| Compound | Symmetry | Functional | Direction-averaged linear CTE at 300 K from PBEsol [ppm/°C] | Mean linear CTE (300–1000 K, PBEsol) [ppm/°C] | Average Grüneisen parameter at 300 K (PBEsol) |
|---|---|---|---|---|---|
| Ni$_{2}$TiAl intermetallic | Fm$\bar{3}$m | PBEsol, quasi-harmonic to first order | 11.1 | 11.9 | 1.88 |
| Heusler Ni$_{2}$ZrAl | - | PBEsol, quasi-harmonic to first order | 11.6 | 12.2 | 2.01 |